At the r²SCAN+D3(BJ)-ATM level, rhombohedral RhLiF6 [R-3] shows an electronic DOS in a window of about ±0.2 eV centered on the Fermi energy of 0.634 states/eV per atom, a spin polarization near E_F of -100 % and a largest atomic spin magnetic moment of 1.077 μ_B. At the r2SCAN meta-GGA level, tetragonal In3MgBa [I-4m2] ((001) biaxial strain, ε = -0.5%) shows an electronic DOS in a window of about ±0.2 eV centered on the Fermi energy of 0.301 states/eV per atom, a strain energy E_s of 0.361 meV atom⁻¹ and an average in-plane stress (σ_xx + σ_yy)/2 (tensile > 0) of -0.400 GPa. At the DFT (PBEsol) level, rhombohedral InPd5 [R32] shows an electronic DOS in a window of about ±0.2 eV centered on the Fermi energy of 0.853 states/eV per atom, a Hill-averaged shear modulus G_H of 53.73 GPa, a VRH-averaged elastic modulus E of 146.8 GPa, a c11 of 270.5 GPa, a c12 of 154.9 GPa and a c13 of 126.2 GPa. At the DFT-LDA level, monoclinic PtSi3C3Sn [Pm] shows an electronic DOS in a window of about ±0.2 eV centered on the Fermi energy of 0.206 states/eV per atom. At the DFT-LDA level, monoclinic Al2Ag2Mg [C2/m] (pressure: 3 GPa) shows an electronic DOS in a window of about ±0.2 eV centered on the Fermi energy of 0.237 states/eV per atom. According to DFT (PBEsol), rhombohedral ordered Ge0.1Sn0.9 [R3m] ((0001) biaxial strain, ε = +1.5%) has an electronic DOS in a window of about ±0.2 eV centered on the Fermi energy of 0.095 states/eV per atom, a strain energy E_s of 4.237 meV atom⁻¹ and an average in-plane stress (σ_xx + σ_yy)/2 (tensile > 0) of 1.274 GPa. At the HSE06 hybrid DFT level, TaW4Mo [Cmm2] shows an electronic DOS in a window of about ±0.2 eV centered on the Fermi energy of 0.318 states/eV per atom. At the WC level, IrAg7 [Fm-3m] (-1.5% biaxial strain in the (001) plane) shows an electronic DOS in a window of about ±0.2 eV centered on the Fermi energy of 0.407 states/eV per atom. At the optB88-vdW level, orthorhombic PbHgAg2S2Se2 [Fmm2] shows an electronic DOS in a window of about ±0.2 eV centered on the Fermi energy of 0.204 states/eV per atom. At the BLYP level, hexagonal vanadium monoselenide [P6_3/mmc] (remark: not the ground state) shows an electronic DOS in a window of about ±0.2 eV centered on the Fermi energy of 0.636 states/eV per atom, an average Fermi velocity of 2.072 10⁵ m/s, a spin polarization near E_F of 50.16 % and a largest atomic spin magnetic moment of 2.749 μ_B. According to r2SCAN meta-GGA, h-Al2Ti ((100) biaxial strain, ε = -1%) has an electronic DOS in a window of about ±0.2 eV centered on the Fermi energy of 0.408 states/eV per atom, a strain energy E_s of 2.388 meV atom⁻¹ and an average in-plane stress (σ_xx + σ_yy)/2 (tensile > 0) of -2.505 GPa. At the optB88-vdW level, orthorhombic PbTa2 [Cmcm] shows an electronic DOS in a window of about ±0.2 eV centered on the Fermi energy of 0.533 states/eV per atom.